Calculated properties

formula & space group & case & method & remark & result \\
\hline
MoNbW4C6 & Cm & - & r2SCAN & - & volume 10.6 Å³ per atom \\
PtS2 & Pnnm & (001) face, 7.4 Å film & revPBE & - & ionization potential 4.92 eV \\
AlLa6Mg & P4/mmm & Va_Al^× defect, 32-atom cell & PBEsol & - & mean outward shift of the defect site's first shell of neighbours 0.049 Å; largest shift of a host atom 0.166 Å \\
L12 Fe3Al & - & (111) face, 6.2 Å film & LDA & doubtful & spin polarisation near the Fermi level -62.43 % \\
Cr2Si2Te5S & - & isolated sheet & LDA & doubtful: it includes the strain energy of another functional's geometry & formation energy -0.13 eV per atom \\
beta-Si3N4 & P6_3/m & C_N defect (site 1 of 2), 1 in 16 & PBEsol & doubtful & substitution energy 3.71 eV \\
VN & F-43m & (110) face, 13.8 Å film & PBEsol & doubtful: it includes the strain energy of another functional's geometry & surface energy 1.68 J/m² \\
GeSSe & P3m1 & S_Se^× defect (site 1 of 2), 24-atom cell, from the pure elements & PBE+D3(BJ) & - & formation energy -0.34 eV \\